{"formula": "LiNiGaF6", "sg": "P42nm", "xc": "r2SCAN+U", "mean Bader basin volume (Li) [Å³]": 2.9, "mean Bader basin volume (Ni) [Å³]": 8.8, "mean Bader basin volume (Ga) [Å³]": 6.5, "mean Bader basin volume (F) [Å³]": 12.8}